Relaxed structures from a DFT study of these cases:
- a Ga dangling bond (backed by three N) with Ge in place of the Ga near the interface of SiO2 on the polar faces of Al0.25Ga0.75N
- a Ga dangling bond (backed by three N) near the interface of SiO2 on the polar faces of Al0.25Ga0.75N

They can include metastable forms and reference structures, such as a clean host or a free molecule. Learned potentials proposed many of the starting structures, and made any amorphous part.

A periodic cell (Al20Ga58GeH5N75O73Si33, charge +2), relaxed in r2SCAN:
265
Lattice="11.4786 0 0 -0.4415 11.4701 0 0.8757 -0.6175 24.9292" pbc="T T T"
N 8.442 7.155 0.486
N 2.245 8.819 0.477
N 4.564 11.037 0.619
N 9.343 4.135 0.72
N 0.105 6.428 0.732
N 5.365 7.901 0.712
N 6.18 4.871 0.786
N 3.235 5.695 0.755
N 1.815 0.388 0.905
N 7.159 1.878 0.907
N 0.971 3.372 0.89
N 10.695 9.54 0.869
N 7.723 10.293 0.859
N 10.311 1.111 0.967
N 4.065 2.675 1.004
Ga 10.228 7.69 1.24
Ga 4.037 9.273 1.234
Ga 3.681 0.821 1.334
Ga 7.97 5.392 1.262
Ga 1.862 7.014 1.288
Ga 7.161 8.484 1.311
Al 0.99 10.04 1.301
Ga 6.732 0.053 1.369
Ga 8.948 2.369 1.427
Ga 11.093 4.68 1.36
Al 4.957 6.151 1.405
Al 0.531 1.631 1.489
Ga 5.845 3.146 1.532
Ga 2.72 3.956 1.461
Al 9.422 10.828 1.451
N 10.2 7.698 3.234
N 1.029 9.958 3.231
N 6.698 0.057 3.333
N 3.652 0.828 3.331
N 11.097 4.663 3.322
N 7.958 5.427 3.271
N 4.929 6.195 3.318
N 1.9 6.987 3.293
N 7.083 8.457 3.277
N 4.034 9.199 3.252
N 9.372 10.765 3.334
N 0.558 1.619 3.365
N 8.897 2.378 3.384
N 2.732 3.972 3.41
N 5.83 3.18 3.457
Ga 1.876 0.294 3.903
Ga 10.249 1.093 3.936
Ga 9.312 4.187 3.933
Al 6.241 4.953 3.94
Al 3.186 5.726 3.935
Ga 0.087 6.461 3.883
Ga 8.439 7.201 3.902
Al 5.347 7.966 3.888
Al 2.309 8.736 3.902
Ga 10.712 9.475 3.879
Ga 7.587 10.243 3.925
Ga 4.497 10.986 3.94
Ga 7.129 1.841 3.981
Ga 4.043 2.626 3.974
Ga 0.955 3.411 3.974
N 5.321 8 5.823
N 2.319 8.709 5.838
N 10.699 9.485 5.843
N 1.855 0.3 5.873
N 10.238 1.078 5.886
N 7.095 1.804 5.932
N 0.911 3.416 5.938
N 9.348 4.186 5.9
N 6.23 4.946 5.855
N 3.144 5.726 5.862
N 0.095 6.426 5.875
N 8.434 7.224 5.871
N 7.537 10.278 5.897
N 4.506 10.966 5.93
N 4.021 2.623 5.95
Ga 8.891 2.356 6.441
Al 1.83 6.967 6.429
Al 6.674 0.047 6.497
Ga 3.616 0.798 6.5
Ga 0.529 1.577 6.477
Ga 5.816 3.157 6.501
Ga 2.695 3.938 6.476
Al 11.085 4.681 6.452
Ga 7.988 5.447 6.512
Ga 4.922 6.225 6.522
Ga 10.214 7.719 6.469
Ga 7.086 8.481 6.51
Al 4.036 9.216 6.502
Ga 0.981 9.983 6.497
Ga 9.345 10.745 6.452
N 1.817 6.935 8.332
N 6.658 0.059 8.403
N 8.878 2.329 8.369
N 11.064 4.646 8.362
N 10.176 7.745 8.428
N 4.048 9.176 8.446
N 9.343 10.734 8.398
N 3.585 0.851 8.485
N 0.559 1.537 8.464
N 5.766 3.193 8.493
N 2.704 3.902 8.508
N 7.923 5.426 8.486
N 7.029 8.449 8.495
N 0.993 10.037 8.487
N 4.947 6.214 8.565
Al 4.034 2.621 8.925
Ga 0.877 3.359 8.938
Ga 10.202 1.054 8.98
Ga 7.116 1.852 9.018
Ga 9.277 4.115 8.952
Ga 3.141 5.739 9.03
Ga 11.512 6.459 8.971
Ga 7.567 10.247 9.015
Al 1.874 0.312 9.075
Al 6.22 4.922 9.144
Ga 8.418 7.225 9.102
Ga 2.257 8.667 9.075
Ga 10.682 9.512 9.086
Ga 4.468 10.985 9.055
Al 5.326 7.981 9.195
N 10.222 1.091 10.894
N 3.946 2.7 10.854
N 9.263 4.007 10.867
N 11.484 6.445 10.855
N 7.605 10.258 10.939
N 1.91 0.342 11.031
N 7.156 1.855 10.968
N 2.212 8.502 11.037
N 0.897 3.326 11.117
N 6.251 4.895 11.147
N 3.052 5.65 11.148
N 8.417 7.218 11.086
N 10.725 9.568 11.074
N 4.439 10.96 11.055
Ge 2.628 3.893 11.217
N 5.243 8.028 11.206
Ga 10.934 4.717 11.478
Ga 6.699 0.059 11.551
Ga 3.708 0.892 11.582
Al 0.463 1.457 11.582
Al 8.914 2.295 11.559
Ga 5.804 3.054 11.622
Ga 8.14 5.39 11.563
Ga 1.076 9.975 11.61
Ga 9.343 10.8 11.569
Ga 7.116 8.537 11.738
Al 3.814 9.263 11.731
Al 1.583 6.787 11.777
Ga 10.214 7.726 11.755
Ga 4.936 6.19 11.876
O 9.946 5.402 12.945
O 5.094 1.947 13.006
O 2.657 9.838 13.147
O 11.673 0.967 13.208
H 10.431 8.045 13.24
O 6.949 -0.027 13.314
O 9.271 2.195 13.251
O 0.962 6.107 13.327
O 7.509 8.946 13.481
O 4.967 5.909 13.671
O 9.062 11.096 13.798
Si 10.26 1.155 13.985
Si 11.07 5.677 14.125
Si 7.487 10.44 14.087
O 6.625 3.442 14.534
O 3.425 7.781 14.504
Si 5.392 2.34 14.586
Si 3.062 9.348 14.694
O 11.113 4.257 14.887
O 4.4 10.196 14.916
O 3.981 2.97 15.018
Si 4.149 6.401 14.987
O 10.514 6.761 15.177
O 2.971 5.321 15.341
O 10.668 1.664 15.457
O 8.077 5.673 15.471
O 5.725 1.134 15.587
O 6.914 10.509 15.602
O 1.528 2.967 15.838
Si 7.365 4.207 15.795
Si 11.396 3.053 15.932
Si 2.919 3.788 15.901
O 1.981 9.511 15.859
Si 5.389 11.014 15.902
Si 9.195 6.734 16.114
O 5.082 6.682 16.313
O 8.801 8.304 16.37
O 8.416 3.183 16.457
O 11.046 9.717 16.647
O 6.17 4.429 16.864
Si 1.068 9.417 17.208
Si 9.577 9.424 17.281
O 10.798 3.308 17.421
O 3.314 3.82 17.435
O 4.87 10.679 17.379
O 8.699 10.765 17.51
Si 5.748 5.834 17.567
O 9.614 6.172 17.568
Si 9.238 3.07 17.871
O 1.142 7.96 17.95
O 7.108 6.383 18.291
O 1.572 10.564 18.251
O 9.039 1.65 18.591
O 4.663 5.617 18.734
Si 8.589 0.116 18.819
Si 3.344 4.667 18.798
Si 8.58 5.823 18.772
O 9.911 8.923 18.788
Si 5.464 -0.37 18.945
O 8.662 4.204 18.886
O 2.046 5.621 18.959
O 7.013 0.038 19.066
O 4.595 0.977 19.208
Si 1.503 7.111 19.312
Si 1.782 -0.327 19.766
O 4.577 9.801 19.836
O 2.147 1.243 19.929
O 3.49 3.502 19.887
O 2.707 7.908 20.032
Si 3.627 1.91 20.136
Si 10.014 9.861 20.125
O 8.776 10.89 20.145
O 9.044 6.496 20.151
O 11.296 10.833 20.157
O 11.691 6.901 20.302
Si 3.372 9.194 20.759
O 2.272 10.377 20.841
Si 10.254 7.136 21.025
O 10.057 8.731 21.266
O 4.281 1.911 21.606
O 5.761 -0.247 22.112
O 3.658 8.71 22.296
O 10.069 6.457 22.522
Si 5.206 1.15 22.659
O 1.554 7.287 23.238
O 6.133 8.621 23.197
O 5.312 4.176 23.263
O 11.429 4.275 23.323
O 10.149 1.904 23.415
O 8.735 4.105 23.418
O 2.709 4.667 23.376
O 7.36 6.244 23.402
O 1.507 0.87 23.539
O 6.4 1.919 23.452
Ga 5.974 10.358 23.548
O 8.161 -0.573 23.592
O 4.628 6.594 23.565
O 8.725 8.317 23.554
Si 2.675 8.373 23.565
O 10.299 10.338 23.65
Ga 1.157 5.558 23.698
Si 8.925 6.728 23.652
O 1.942 9.839 23.703
O 4.097 0.604 23.794
Si 10.161 3.449 23.826
Ga 6.976 3.703 23.761
Ga 11.236 0.582 23.904
Si 4.157 5.055 23.873
Si 6.106 7.212 23.857
Si 8.822 9.839 24.01
Si 2.666 -0.081 24.068
H 7.988 1.238 24.81
H 1.882 2.739 24.793
H 11.519 9.022 24.776
H 5.038 2.107 24.92

A periodic cell (Al20Ga58GeH5N75O73Si33, charge +1, net moment 1 μB), relaxed in r2SCAN:
265
Lattice="11.4786 0 0 -0.4415 11.4701 0 0.8757 -0.6175 24.9292" pbc="T T T"
N 8.419 7.156 0.484
N 2.221 8.822 0.463
N 4.539 11.031 0.604
N 9.315 4.134 0.699
N 3.212 5.696 0.728
N 0.079 6.428 0.705
N 5.344 7.899 0.693
N 6.157 4.87 0.767
N 7.696 10.29 0.844
N 1.784 0.384 0.889
N 7.133 1.876 0.892
N 0.943 3.369 0.865
N 10.668 9.537 0.856
N 10.284 1.113 0.951
N 4.037 2.673 0.986
Ga 10.205 7.687 1.234
Ga 4.012 9.267 1.225
Ga 3.651 0.818 1.317
Ga 11.066 4.679 1.34
Ga 7.945 5.389 1.256
Ga 1.836 7.01 1.27
Ga 7.135 8.482 1.305
Al 0.962 10.037 1.295
Ga 6.705 0.052 1.359
Ga 8.92 2.369 1.415
Ga 2.691 3.956 1.438
Al 4.931 6.148 1.388
Al 9.395 10.828 1.437
Al 0.504 1.63 1.476
Ga 5.817 3.144 1.515
N 10.168 7.69 3.22
N 4.001 9.191 3.234
N 0.996 9.952 3.218
N 6.664 0.053 3.315
N 3.618 0.821 3.307
N 0.526 1.615 3.345
N 11.064 4.66 3.295
N 7.925 5.42 3.256
N 4.898 6.189 3.295
N 1.867 6.981 3.266
N 7.05 8.451 3.263
N 9.339 10.762 3.316
N 8.864 2.375 3.366
N 5.797 3.177 3.433
N 2.698 3.969 3.379
Ga 1.842 0.292 3.895
Ga 10.217 1.091 3.925
Ga 9.283 4.183 3.924
Al 6.205 4.946 3.931
Al 3.152 5.718 3.918
Ga 0.057 6.452 3.875
Ga 8.406 7.193 3.891
Al 5.313 7.957 3.877
Al 2.274 8.726 3.889
Ga 10.676 9.469 3.866
Ga 7.553 10.238 3.911
Ga 4.461 10.982 3.927
Ga 7.095 1.84 3.968
Ga 4.007 2.622 3.954
Ga 0.923 3.409 3.958
N 6.187 4.937 5.84
N 3.104 5.716 5.829
N 5.281 7.988 5.802
N 2.279 8.693 5.819
N 10.654 9.472 5.823
N 1.811 0.295 5.86
N 10.197 1.074 5.866
N 7.055 1.798 5.911
N 3.979 2.613 5.91
N 0.871 3.412 5.902
N 9.314 4.181 5.885
N 0.06 6.413 5.858
N 8.393 7.212 5.852
N 7.495 10.268 5.873
N 4.464 10.959 5.909
Ga 8.85 2.353 6.43
Al 1.798 6.945 6.43
Ga 9.302 10.741 6.431
Al 6.634 0.041 6.476
Ga 3.576 0.801 6.489
Ga 0.487 1.589 6.47
Ga 5.763 3.144 6.492
Ga 2.654 3.929 6.476
Al 11.055 4.666 6.458
Ga 7.945 5.432 6.502
Ga 4.868 6.212 6.521
Ga 10.176 7.7 6.452
Ga 7.043 8.47 6.494
Al 3.997 9.205 6.481
Ga 0.938 9.97 6.471
N 1.784 6.905 8.326
N 6.614 0.051 8.373
N 0.506 1.548 8.438
N 8.83 2.327 8.352
N 2.666 3.886 8.442
N 11.034 4.627 8.357
N 10.129 7.717 8.402
N 4.006 9.164 8.414
N 9.288 10.729 8.37
N 3.534 0.845 8.472
N 5.707 3.173 8.47
N 7.875 5.407 8.472
N 4.887 6.2 8.541
N 6.983 8.436 8.472
N 0.936 10.012 8.453
Ga 9.25 4.106 8.949
Al 1.801 0.302 9.004
Ga 10.157 1.053 8.958
Ga 7.067 1.845 9.005
Al 3.963 2.635 8.957
Ga 0.882 3.368 9.023
Ga 11.476 6.438 8.974
Ga 2.22 8.643 9.04
Ga 10.611 9.488 9.041
Ga 7.514 10.239 8.997
Ga 4.427 10.971 9.02
Al 6.153 4.905 9.109
Ga 3.084 5.672 9.098
Ga 8.371 7.21 9.079
Al 5.275 7.96 9.176
N 1.807 0.307 10.947
N 10.159 1.082 10.869
N 7.117 1.843 10.942
N 3.892 2.672 10.863
N 9.207 4.013 10.875
N 11.447 6.432 10.858
N 7.542 10.249 10.915
N 2.163 8.524 11.007
N 10.624 9.528 11.02
N 4.391 10.948 11.018
N 0.85 3.323 11.069
N 6.165 4.88 11.088
N 3.013 5.628 11.124
N 8.364 7.191 11.063
N 5.2 8.02 11.174
Ga 3.595 0.853 11.387
Ga 0.959 9.949 11.445
Ga 6.641 0.063 11.545
Al 0.405 1.482 11.527
Ga 10.906 4.684 11.488
Ga 8.012 5.368 11.456
Ga 9.281 10.792 11.539
Al 8.863 2.29 11.552
Ga 5.735 3.034 11.595
Ge 2.604 3.85 11.694
Al 1.574 6.783 11.744
Ga 7.067 8.521 11.713
Al 3.782 9.254 11.728
Ga 4.847 6.175 11.837
Ga 10.161 7.674 11.755
O 10.061 5.359 13.004
O 5.251 2.058 13.082
O 11.669 0.971 13.154
O 9.258 2.189 13.241
H 10.351 8.043 13.229
O 2.816 9.709 13.197
O 6.928 -0.095 13.298
O 1.045 6.2 13.35
O 7.543 8.914 13.443
O 4.991 5.953 13.642
O 9.069 11.095 13.754
Si 10.273 1.161 13.953
Si 11.181 5.701 14.15
Si 7.51 10.405 14.054
Si 5.565 2.392 14.641
O 6.767 3.522 14.62
O 3.551 7.79 14.761
Si 3.162 9.349 14.766
O 11.281 4.307 14.965
Si 4.25 6.364 15.027
O 4.427 10.29 15.036
O 4.164 2.944 15.186
O 10.601 6.786 15.201
O 10.726 1.683 15.412
O 3.067 5.276 15.353
O 5.967 1.173 15.615
O 8.181 5.691 15.582
O 6.997 10.462 15.587
O 1.649 2.881 15.8
Si 11.52 3.028 15.922
Si 3.012 3.752 15.931
Si 7.511 4.209 15.895
O 1.998 9.555 15.861
Si 5.514 11.057 15.939
Si 9.307 6.759 16.167
O 5.249 6.547 16.325
O 8.877 8.321 16.418
O 8.595 3.187 16.507
O 11.075 9.792 16.712
O 6.35 4.343 17.024
Si 1.113 9.466 17.218
Si 9.611 9.455 17.337
O 10.971 3.246 17.443
O 5.06 10.75 17.446
O 3.292 3.839 17.492
Si 5.875 5.771 17.63
O 9.745 6.222 17.629
O 8.69 10.767 17.594
Si 9.412 3.063 17.916
O 1.175 8.011 17.978
O 1.641 10.604 18.265
O 7.217 6.355 18.367
O 9.181 1.658 18.662
Si 3.396 4.706 18.83
O 4.745 5.611 18.765
Si 8.708 5.828 18.817
O 9.955 8.944 18.841
Si 8.655 0.152 18.911
O 8.86 4.213 18.93
Si 5.556 -0.298 19.008
O 2.124 5.689 18.997
O 7.086 0.155 19.22
O 4.639 1.027 19.236
Si 1.561 7.17 19.334
Si 1.839 -0.279 19.769
O 2.175 1.299 19.914
O 3.534 3.554 19.937
O 4.646 9.856 19.868
O 2.757 7.989 20.042
Si 3.654 1.957 20.149
O 9.13 6.509 20.207
Si 10.084 9.879 20.172
O 8.846 10.904 20.226
O 11.363 10.854 20.175
O 11.767 6.93 20.345
Si 3.429 9.263 20.781
O 2.344 10.461 20.859
Si 10.333 7.158 21.073
O 10.148 8.752 21.316
O 4.27 1.928 21.634
O 5.753 -0.239 22.116
O 3.672 8.756 22.321
O 10.123 6.477 22.571
Si 5.193 1.15 22.672
O 5.302 4.183 23.239
O 1.562 7.283 23.208
O 6.142 8.617 23.174
O 11.425 4.252 23.308
O 2.695 4.673 23.347
O 10.123 1.901 23.393
O 8.722 4.105 23.388
O 7.362 6.247 23.388
O 1.485 0.872 23.519
O 6.382 1.921 23.465
O 4.622 6.597 23.539
O 8.718 8.321 23.536
Ga 5.955 10.348 23.546
O 8.139 -0.573 23.581
Si 2.66 8.384 23.558
O 10.278 10.344 23.645
Ga 6.962 3.711 23.75
Ga 1.137 5.558 23.675
Si 8.927 6.735 23.654
O 1.898 9.836 23.687
O 4.076 0.586 23.79
Si 10.142 3.446 23.807
Si 4.143 5.06 23.848
Si 6.101 7.21 23.839
Ga 11.214 0.587 23.894
Si 8.801 9.841 23.999
Si 2.636 -0.086 24.053
H 7.961 1.235 24.795
H 1.849 2.733 24.769
H 11.494 9.018 24.764
H 5.016 2.107 24.903

A periodic cell (Al20Ga58GeH5N75O73Si33), relaxed in r2SCAN:
265
Lattice="11.4786 0 0 -0.4415 11.4701 0 0.8757 -0.6175 24.9292" pbc="T T T"
N 8.406 7.162 0.482
N 2.206 8.829 0.45
N 4.523 11.034 0.591
N 9.299 4.138 0.682
N 3.198 5.7 0.709
N 0.063 6.432 0.687
N 5.331 7.902 0.679
N 0.927 3.373 0.848
N 6.144 4.875 0.751
N 10.652 9.54 0.842
N 7.679 10.294 0.83
N 1.765 0.387 0.874
N 10.268 1.118 0.936
N 7.117 1.88 0.876
N 4.02 2.678 0.971
Ga 10.192 7.691 1.229
Ga 3.997 9.269 1.218
Ga 3.632 0.822 1.309
Ga 11.05 4.683 1.328
Ga 7.93 5.392 1.251
Ga 1.82 7.013 1.258
Ga 7.12 8.487 1.301
Al 0.945 10.041 1.288
Ga 6.689 0.057 1.35
Ga 8.903 2.374 1.405
Ga 2.674 3.961 1.425
Al 4.916 6.151 1.377
Al 9.379 10.832 1.426
Al 0.487 1.635 1.466
Ga 5.801 3.148 1.503
N 7.906 5.42 3.242
N 1.849 6.982 3.247
N 10.151 7.691 3.207
N 3.982 9.192 3.219
N 0.977 9.954 3.205
N 6.644 0.056 3.299
N 3.598 0.823 3.29
N 0.507 1.618 3.33
N 8.845 2.379 3.349
N 11.045 4.662 3.276
N 4.879 6.189 3.278
N 7.031 8.453 3.251
N 9.319 10.765 3.3
N 5.778 3.179 3.416
N 2.679 3.972 3.359
Ga 1.822 0.295 3.889
Ga 10.198 1.096 3.916
Ga 3.986 2.626 3.947
Ga 9.266 4.184 3.918
Al 6.185 4.947 3.925
Al 3.132 5.718 3.911
Ga 0.04 6.451 3.869
Ga 8.387 7.193 3.883
Al 5.293 7.956 3.87
Al 2.254 8.725 3.879
Ga 10.655 9.47 3.858
Ga 7.532 10.242 3.902
Ga 4.44 10.984 3.918
Ga 7.075 1.843 3.959
Ga 0.905 3.413 3.951
N 1.787 0.296 5.843
N 10.173 1.077 5.849
N 6.164 4.935 5.825
N 3.08 5.714 5.813
N 0.041 6.41 5.842
N 8.371 7.208 5.836
N 5.258 7.985 5.785
N 2.255 8.69 5.802
N 10.628 9.47 5.807
N 7.032 1.798 5.895
N 3.955 2.614 5.891
N 0.851 3.416 5.883
N 9.294 4.181 5.87
N 7.47 10.269 5.856
N 4.44 10.959 5.89
Ga 8.826 2.355 6.427
Al 1.778 6.939 6.431
Ga 10.155 7.692 6.442
Ga 9.276 10.744 6.418
Al 6.609 0.041 6.466
Ga 3.553 0.805 6.483
Ga 0.463 1.598 6.465
Ga 5.736 3.143 6.489
Ga 2.631 3.93 6.489
Al 11.036 4.664 6.46
Ga 7.921 5.428 6.498
Ga 4.839 6.207 6.523
Ga 7.021 8.467 6.482
Al 3.974 9.203 6.468
Ga 0.914 9.968 6.458
N 8.802 2.33 8.342
N 11.012 4.627 8.348
N 1.761 6.898 8.319
N 9.255 10.732 8.348
N 6.584 0.049 8.357
N 0.476 1.554 8.414
N 2.643 3.882 8.434
N 10.104 7.705 8.383
N 6.962 8.433 8.449
N 3.982 9.16 8.391
N 0.902 10.006 8.431
N 3.506 0.839 8.452
N 5.683 3.168 8.45
N 7.848 5.399 8.46
N 4.858 6.193 8.519
Ga 10.134 1.057 8.946
Al 1.765 0.306 8.968
Ga 7.039 1.844 9.004
Al 3.936 2.638 8.985
Ga 9.234 4.106 8.954
Ga 11.457 6.43 8.98
Ga 2.198 8.637 9.025
Ga 10.568 9.479 9.008
Ga 7.482 10.238 8.985
Ga 4.399 10.963 9.013
Ga 0.868 3.374 9.075
Al 6.117 4.899 9.098
Ga 8.346 7.203 9.065
Ga 3.055 5.654 9.151
Al 5.252 7.95 9.156
N 1.757 0.304 10.899
N 10.123 1.076 10.852
N 7.096 1.831 10.934
N 3.897 2.643 10.856
N 9.173 4.02 10.881
N 11.428 6.429 10.864
N 7.506 10.244 10.898
N 0.802 3.318 11.05
N 8.34 7.178 11.043
N 2.132 8.556 10.99
N 10.565 9.51 10.979
N 4.356 10.931 11.008
N 6.121 4.874 11.069
N 2.991 5.642 11.123
N 5.192 8.012 11.126
Ga 3.55 0.851 11.303
Ga 0.89 9.953 11.334
Ga 7.952 5.36 11.414
Ga 6.602 0.059 11.541
Al 0.376 1.507 11.498
Al 8.835 2.289 11.545
Ga 10.902 4.657 11.493
Ga 9.246 10.791 11.509
Ga 5.687 3.017 11.578
Al 1.576 6.786 11.733
Ga 10.137 7.655 11.744
Ga 7.04 8.507 11.687
Al 3.784 9.22 11.716
Ga 4.784 6.172 11.808
Ge 2.587 3.825 12.006
O 10.122 5.325 13.04
O 11.645 0.932 13.111
O 5.349 2.11 13.135
O 9.242 2.176 13.233
H 10.297 8.042 13.215
O 6.887 -0.159 13.291
O 2.982 9.473 13.267
O 1.073 6.284 13.373
O 7.557 8.883 13.411
O 5.003 6.126 13.625
O 9.047 11.088 13.747
Si 10.27 1.151 13.93
Si 7.503 10.367 14.032
Si 11.234 5.723 14.165
Si 5.667 2.407 14.683
O 6.834 3.572 14.687
Si 3.23 9.322 14.865
O 11.369 4.356 15.029
Si 4.345 6.362 15.082
O 4.37 10.418 15.136
O 10.629 6.809 15.213
O 3.672 7.816 15.163
O 4.279 2.889 15.317
O 3.174 5.242 15.339
O 10.77 1.699 15.369
O 6.144 1.189 15.633
O 7.004 10.39 15.57
O 1.722 2.842 15.743
O 8.246 5.671 15.673
O 1.959 9.579 15.842
Si 11.597 3.017 15.898
Si 3.073 3.726 15.923
Si 6.015 -0.39 15.963
Si 7.602 4.182 15.972
Si 9.365 6.761 16.209
O 5.423 6.395 16.327
O 8.714 3.159 16.53
O 8.894 8.311 16.461
O 11.059 9.829 16.759
O 6.49 4.24 17.163
Si 1.112 9.491 17.215
O 11.089 3.184 17.447
Si 9.601 9.459 17.376
O 3.245 3.85 17.504
O 5.19 10.785 17.494
O 8.65 10.75 17.648
Si 5.975 5.685 17.685
O 9.831 6.246 17.675
Si 9.533 3.034 17.935
O 1.178 8.042 17.995
O 1.665 10.625 18.26
O 7.293 6.301 18.442
O 9.276 1.641 18.701
Si 3.414 4.718 18.828
O 4.792 5.58 18.773
Si 8.804 5.806 18.852
O 9.956 8.942 18.877
Si 5.61 -0.257 19.046
Si 8.683 0.165 18.97
O 9.008 4.195 18.952
O 2.168 5.729 19.008
O 4.656 1.048 19.243
O 7.122 0.233 19.323
Si 1.595 7.203 19.34
Si 1.861 -0.261 19.76
O 2.183 1.319 19.905
O 3.542 3.572 19.946
O 4.687 9.886 19.888
O 2.794 8.029 20.035
Si 3.661 1.976 20.146
Si 10.114 9.879 20.2
O 11.39 10.857 20.176
O 9.199 6.487 20.252
O 8.875 10.902 20.278
O 11.823 6.946 20.376
Si 3.459 9.297 20.786
O 2.374 10.496 20.857
Si 10.39 7.164 21.106
O 10.202 8.757 21.346
O 4.263 1.939 21.637
O 5.741 -0.233 22.119
O 3.677 8.78 22.329
O 10.163 6.492 22.611
Si 5.182 1.156 22.672
O 5.295 4.19 23.223
O 1.564 7.286 23.192
O 6.146 8.62 23.159
O 11.424 4.24 23.294
O 2.686 4.684 23.326
O 10.107 1.903 23.376
O 8.713 4.107 23.365
O 7.366 6.253 23.378
O 1.47 0.876 23.501
O 6.372 1.928 23.461
O 4.621 6.601 23.521
O 8.714 8.328 23.52
Ga 5.941 10.347 23.544
O 8.125 -0.568 23.567
Si 2.651 8.394 23.551
O 10.262 10.353 23.634
Ga 6.954 3.719 23.74
Ga 1.124 5.563 23.661
Si 8.929 6.745 23.656
O 1.878 9.842 23.669
O 4.059 0.593 23.783
Si 10.131 3.448 23.792
Si 4.134 5.066 23.831
Si 6.099 7.213 23.827
Ga 11.2 0.594 23.884
Si 2.619 -0.082 24.041
Si 8.787 9.848 23.988
H 11.479 9.021 24.75
H 7.944 1.238 24.78
H 1.832 2.736 24.751
H 4.999 2.113 24.89
